PBEsol run on IrCo₆(100) slab (C2/m, monoclinic), 4.1 Å film finished: surface energy = 2.58 J/m²